{"formula": "ZrTi₂S", "sg": "Cmcm", "xc": "HSE06 hybrid DFT", "remark": "without LO-TO splitting", "maximum zone-center phonon frequency (no LO-TO splitting) [cm⁻¹]": 355}